Computed values

NV defect in the −1 charge state in zinc-blende SiC with a cap of three tin atoms at a strain of (−2%, −2%, +2%); ΔSCF r2SCAN with Berry-phase dipoles; linear Stark dipole along the z axis: 1.04 D
negatively charged NV center in diamond at a strain of (−0.5%, −0.5%, +0.25%); ΔSCF r2SCAN with Berry-phase dipoles; linear Stark dipole along the z axis: 2.24 D
OV⁰ in 3C-SiC with cap Ge+Ge at (+1.5, +1.5, −1.5)% strain; ΔSCF r2SCAN with Berry-phase dipoles; linear Stark dipole along the z axis: -0.425 D